First-principles data

DFT (r2SCAN) gives MoSn3S6Se2 (C2/m) an E_f of -0.43 eV per atom.
DFT (LDA) predicts that Cs2TaSBr5 (I4mm) (remark: doubtful: it includes the strain energy of another functional's geometry) has an E_f of -1.60 eV per atom.
MACE-MPA-0 (machine-learned potential) gives Rb2Ag2HfO4 (C222) an E_f of -1.57 eV per atom.
RPA@r2SCAN predicts that ZrGa2-type TiAl2 (remark: doubtful: it includes the strain energy of another functional's geometry) has an E_f of -0.43 eV per atom.
PET-OMAD-S (machine-learned potential) gives YTi2Ge4 (Immm) an E_f of -0.59 eV per atom.
SevenNet-l3i5 (machine-learned potential) predicts that MgAl2SiO6 (R3) has an E_f of -2.84 eV per atom.
HSE06+D3(BJ) gives Y2OS2 (P4/nmm) an E_f of -2.92 eV per atom.
DFT-PBEsol gives Cs2Ag2ZrSe4 (C2) an E_f of -0.87 eV per atom.
vdW-DF3-opt1 predicts that Pd2Te3 (R-3m) has an E_f of -0.26 eV per atom.
PET-OMat-S (machine-learned potential) gives ordered Ga0.2In0.8P0.4As0.6 (R3m) an E_f of -0.24 eV per atom.
DFT (r2SCAN) predicts that Ti2MnRh2PdGa2 (P-4m2) has an E_f of -0.72 eV per atom.
DFT (LDA) gives Ag2ScInS4 (P2221) (remark: doubtful: it includes the strain energy of another functional's geometry) an E_f of -0.80 eV per atom.